Computed values

We ran DD-PBE0 on HSE06 geometries on the F-F pair (F<sub>i</sub>–F<sub>O</sub>) in monoclinic zirconium oxide (space group P2<sub>1</sub>/c, no. 14) (charge -1, spin 1/2, on the O site with 3 Zr at a mean 2.09 Å, about C1 symmetry, nucleus: Zr with 6 O at 2.13 to 2.30 Å and 2 F at 2.31 to 2.52 Å, with the most spin) (remark: hardly checked against measurements for such a metal; the orbital term is left out, and may be large; the isotropic part lacks core polarization) and found that its axial hyperfine parameter b of ⁹¹Zr (defined by A∥ = a + 2b) is -15.0 MHz.